DFT results

formula	case	functional	remark	result
Ta at the CSL interface of Mo(110) with two graphene layers	one solute atom per 1.12 nm², matched at 16:22 surface cells, rotated by 6.2°, graphene strained by -0.1% and -2.6%	rev-vdW-DF2	not checked against measurements; an idealized interface, with no sites tried inside the graphene	segregation energy from a substitutional site in bulk Mo (negative if bound) (most stable site) -0.15 eV
Pd at the Mo(110)/α-quartz SiO2(0001) coincidence interface with O-terminated SiO2	interfacial solute density of one atom per 1.19 nm², 17:6 surface cells in coincidence at 4.7°, SiO2 side strained by -0.9% and -4.3%	r2SCAN	not checked against measurements; an idealized interface, with no sites tried inside the SiO2; the partner has distorted	segregation energy from a substitutional site in bulk Mo (negative if bound) (most stable site) -1.71 eV
Zn at the Mo(110)/Si-terminated 3C-SiC(111) coincidence interface	solute occupying an Mo site 3.1 Å from the interface plane, one per 0.84 nm², surface cells matched 6:5, rotated by 19.5°, SiC strained 2.3% and 0.2%	r2SCAN	not checked against measurements; an idealized interface, with no sites tried inside the SiC	segregation energy from a substitutional site in bulk Mo (negative if bound) -0.03 eV
interfacial In in the Mo(110)/Ti-TiN(111) coincidence interface (Ti-terminated TiN)	interfacial solute density of one atom per 0.98 nm², 14:13 surface cells in coincidence at 0.8°, TiN side strained by 0.2% and -2.7%	RPBE	not checked against measurements; an idealized interface, with no sites tried inside the TiN	segregation energy from a substitutional site in bulk Mo (negative if bound) (most stable site) -0.58 eV
Sb at the bcc Mo Σ5 (210)[001] symmetric tilt GB	one solute per 0.89 nm² of boundary area	PBEsol	the same calculation in r2SCAN missed its lab check	segregation energy from a substitutional site in bulk Mo (negative if bound) (most stable site) -0.73 eV
Cr at the Mo/β-Si3N4 coincidence phase boundary, (110) plane of Mo against (0001) plane of β-Si3N4	solute occupying an Mo site 1.2 Å from the interface plane, one per 1.05 nm², surface cells matched 15:2, rotated by 19.5°, Si3N4 strained 3.6% and 1.5%	r2SCAN	not checked against measurements; an idealized interface, with no sites tried inside the Si3N4	segregation energy from a substitutional site in bulk Mo (negative if bound) -0.59 eV
Zr segregant at the Ta-terminated Mo(110)/WC-type TaN(0001) coincidence interface	interfacial solute density of one atom per 1.05 nm², 15:14 surface cells in coincidence at 0.4°, TaN side strained by 1.4% and -0.7%	RPBE	not checked against measurements; an idealized interface, with no sites tried inside the TaN	segregation energy from a substitutional site in bulk Mo (negative if bound) (most stable site) 0.08 eV
Cu segregated to the coincidence interface between Mo(110) and N-terminated wurtzite AlN(000-1)	solute replacing the most compressed Mo atom, one per 0.84 nm², 6:5 surface-cell coincidence, 19.5° rotation, strain on AlN 1.4% and -0.6%	r2SCAN	not checked against measurements; an idealized interface, with no sites tried inside the AlN	segregation energy from a substitutional site in bulk Mo (negative if bound) -0.82 eV
Bi at the coincidence interface of Mo(110) with Al-terminated α-Al2O3(0001)	one solute atom per 0.77 nm², matched at 11:4 surface cells, rotated by 7.1°, Al2O3 strained by 2.4% and -3.9%	RPBE	not checked against measurements; an idealized interface, with no sites tried inside the Al2O3; the cell's two interfaces act on each other across the thin layer	segregation energy from a substitutional site in bulk Mo (negative if bound) (most stable site) -1.89 eV
Zn segregated to the coincidence interface between Mo(110) and Ti(0001)	most compressed Mo site, 1.05 nm² per solute atom, 15:14 surface-cell supercell match, 0.4° in-plane twist, strain of 1.4% and -0.6% applied to Ti	r2SCAN	not checked against measurements; an idealized interface, with no sites tried inside the Ti; the partner has distorted; may depend strongly on the coverage	segregation energy from a substitutional site in bulk Mo (negative if bound) 0.26 eV